Calculated properties

- P2SSe2 in C2/m, at 0.5 GPa: HSE06+D3(BJ) calculated energy band gap 0.71 eV
- Bi2Ir2O7 in Fd-3m: r2SCAN enthalpy of formation -1.13 eV atom⁻¹
- CrZr5 in #65: r2SCAN lattice parameter a 4.916 Å, cell parameter along the b axis 15.14 Å
- NiMo5 in Cmmm: HISS calculated energy band gap 0.00 eV
- Ca4Cs4AsPSb2 in #39, at 4.5 GPa: r2SCAN maximum first-shell bond length around cesium 4.583 Å, volume change -14.62 %
- Hg3Zn5S5Se3 in P3m1: SOGGA mean atomic volume 22.3 A^3/atom
- chalcopyrite CuGaTe2 in I-42d, -0.5% uniaxial strain along [110]: B1WC calculated energy band gap 1.25 eV [lab value: unstrained CuGaTe2 (chalcopyrite, I-42d): band gap = 1.18 eV]
- MoIrO5 in #38, at 8 GPa: PBEsol+DMFT largest long-lived d-shell local moment in the paramagnetic state 0.057 Bohr magnetons, maximum equal-time d-shell moment 1.579 Bohr magnetons, quasiparticle mass renormalization 1.033
- TiMnIrPd in P42/mmc: MS1 magnetization M 0.96 μB/atom
- IrCo3Cu4Te8 in #166: r2SCAN+rVV10 density of electronic states g(E) within roughly 0.4 eV on either side of the Fermi level 0.320 states/eV per atom
- MoTi3Ge2 in #164: PET-OMat-S (machine-learned potential) bulk modulus K 154 GPa
- SnS2, sheet: PBEsol hole effective mass (harmonic mean over directions) 0.448 m0